{"compound": "Pd7B4", "space_group": "C2/c", "method": "DFT-r2SCAN", "formation enthalpy [eV atom⁻¹]": -0.2}
{"compound": "Sr3Ta2O8", "space_group": "C2/c", "method": "DFT-r2SCAN", "formation enthalpy [eV atom⁻¹]": -3.2}
{"compound": "SrCdFeGaO5", "space_group": "P212121", "method": "r2SCAN+U", "formation enthalpy [eV atom⁻¹]": -2.1}
{"compound": "CsAl3Ge3O11", "space_group": "P21", "method": "DFT-r2SCAN", "formation enthalpy [eV atom⁻¹]": -2.5}
{"compound": "TlSc3O5", "space_group": "Cmcm", "method": "DFT-r2SCAN", "formation enthalpy [eV atom⁻¹]": -3.2}
{"compound": "Mg6IrV11O36", "space_group": "Cm", "method": "DFT-r2SCAN", "formation enthalpy [eV atom⁻¹]": -2.5}
{"compound": "Ba2TaVO6", "space_group": "I4/mmm", "method": "PBE0", "formation enthalpy [eV atom⁻¹]": -3.1}
{"compound": "NiB36N36", "space_group": "P3m1", "method": "r2SCAN+rVV10", "formation enthalpy [eV atom⁻¹]": -1.4}